Q: What does r2SCAN+rVV10 give for Cu4MnTe4 (I-42m)?
A: The formation energy is -0.16 eV per atom.

Task: estimate the r2SCAN+U+rVV10 result for CaLaFeWO6 (No. 1).
Answer: formation energy -2.78 eV per atom

Q: What does r2SCAN+rVV10 give for InGaAsP (No. 25)?
A: The formation energy is -0.39 eV per atom.

Q: What does r2SCAN0 give for Hf7OsO16 (Fm-3m)?
A: The formation energy is -3.42 eV per atom.

Q: What does r2SCAN give for NaAgGe (Imm2)?
A: The formation energy is -0.12 eV per atom.

Q: What does r2SCAN give for chalcopyrite BeSnP2?
A: The formation energy is -0.29 eV per atom.

Q: What does r2SCAN give for AcAl3 (No. 194)?
A: The formation energy is -0.41 eV per atom.

Task: estimate the r2SCAN result for Ta8N10H (No. 75) (without spin polarization).
Answer: formation energy -1.14 eV per atom

Q: What does r2SCAN+U+rVV10 give for MgMnO3 ilmenite?
A: The formation energy is -2.39 eV per atom.

Task: estimate the r2SCAN result for MnZn8 (No. 12).
Answer: formation energy 0.08 eV per atom

Task: estimate the r2SCAN+rVV10 result for Ba4VN4 (P-1).
Answer: formation energy -1.10 eV per atom

Task: estimate the r2SCAN+rVV10 result for Cu2Al2Se3S (No. 5).
Answer: formation energy -0.79 eV per atom

Q: What does r2SCAN+rVV10 give for Pd2AuGa (P4/mmm)?
A: The formation energy is -0.47 eV per atom.

Q: What does r2SCAN give for Er2Te4O11 (C2/c)?
A: The formation energy is -2.02 eV per atom.

Task: estimate the r2SCAN+rVV10 result for neodymium tritelluride (NdTe3) (No. 63).
Answer: formation energy -1.17 eV per atom

Task: estimate the r2SCAN result for GdMg2Rh (Cmcm).
Answer: formation energy -0.45 eV per atom

Task: estimate the r2SCAN+rVV10 result for CaEr2Te4 (P2/m).
Answer: formation energy -1.71 eV per atom

Task: estimate the HSE06 result for foordite (tin niobate).
Answer: formation energy -2.43 eV per atom

Q: What does r2SCAN give for yttrium pentaphosphide (YP5) (No. 11)?
A: The formation energy is -0.66 eV per atom.

Q: What does r2SCAN give for V3Mo13 (No. 38)?
A: The formation energy is -0.09 eV per atom.

Task: estimate the PBE0 result for TlAg7Au8F32 (I422).
Answer: formation energy -1.22 eV per atom

Q: What does r2SCAN give for HfTa3C4 (No. 221)?
A: The formation energy is -0.80 eV per atom.

Q: What does r2SCAN give for AlSiCN (No. 31)?
A: The formation energy is -0.91 eV per atom.

Q: What does PBEsol give for Lu2Ni2Al (No. 71)?
A: The formation energy is -0.58 eV per atom.

Q: What does r2SCAN give for LuTiO3Br (C2/m)?
A: The formation energy is -3.24 eV per atom.

In experiments on W2C (P-3m1), the formation enthalpy is -26.4 kJ/mol (298 K).
Task: estimate the r2SCAN result for ditungsten carbide (W2C) (No. 162).
Answer: formation energy 0.01 eV per atom

Q: What does r2SCAN+rVV10 give for SrZnGe2 (No. 11)?
A: The formation energy is -0.47 eV per atom.

Task: estimate the HSE06 result for Ca2CdP2 (Cmc21).
Answer: formation energy -1.01 eV per atom

Q: What does r2SCAN give for CaY2S4 (No. 62)?
A: The formation energy is -2.42 eV per atom.

Q: What does LDA give for MgTi35 (No. 187)?
A: The formation energy is 0.04 eV per atom.

Task: estimate the r2SCAN result for Bi7V8WO32 (No. 1).
Answer: formation energy -2.10 eV per atom

Task: estimate the r2SCAN result for Ba4Ru6O19 (I23).
Answer: formation energy -1.77 eV per atom